Simulation summary

1. h-BN (space group P6_3/mmc, #194), nitrogen-on-boron antisite defect adjacent to the hydrogen interstitial, at the measured lattice, charge -2, spin 1/2, about C1 symmetry, nucleus: N with 3 B at 1.42 to 1.53 Å, 2.49 Å from the atom with the most spin: HSE06 principal ¹⁴N hyperfine value (smallest in size) 5.92 MHz, principal ¹⁴N hyperfine value (middle in size) 5.96 MHz, principal ¹⁴N hyperfine value (largest in size) 9.23 MHz, core-polarization part of the isotropic ¹⁴N hyperfine coupling -0.76 MHz
2. YAG (Y3Al5O12) (space group Ia-3d, #230), substitutional vanadium impurity at the yttrium site: HSE06 distance from the V atom to its nearest neighbour, O (charge +2) 1.87 Å, displacement of the V atom from the lattice site (charge +2) 0.63 Å, distance from the V atom to its nearest neighbour, O (charge +1) 1.97 Å, displacement of the V atom from the lattice site (charge +1) 0.49 Å, distance from the V atom to its nearest neighbour, O (charge 0) 2.12 Å, displacement of the V atom from the lattice site (charge 0) 0.34 Å
3. amorphous ternary oxide containing indium and zinc in a mole ratio of 1 to 5, Zn atom (bonded to 4 O; 2.44 Å from the defect) at interstitial H (charge -1; as a hydroxyl; nearest metals Zn at 2.4 Å, Zn at 2.4 Å, In at 2.6 Å, Zn at 2.7 Å and In at 2.9 Å): r2SCAN (remark: such values missed their lab check; a learned potential made the glass; it may ionize in a larger cell; metals trap two of the electrons, and in HSE06 such forms are almost never as stable as charge +1; the sign means little, as η is near 1) quadrupole coupling C_Q of ⁶⁷Zn -18.3 MHz, field-gradient asymmetry η 0.93
4. solution-phase oxidation of the Si-Si linkage of SiH(OSiH3)(SiH3)-SiH3 (a molecular cluster representing silicon's native oxide) by H2O2 together with NH3 in water, 3 further explicit waters, etchant at 1 mol/L, its parts already together, multistep oxidation: ωB97M-V/SMD//B3LYP-D4 (remark: this method missed its lab check; the change with temperature is unreliable) Gibbs energy barrier at 80 °C (largest rise from the reactants or any minimum reached first) 59.5 kJ/mol, log10 of the Eyring rate per bond in s⁻¹ (80 °C, 1 mol/L of preassociated etchant) 4.1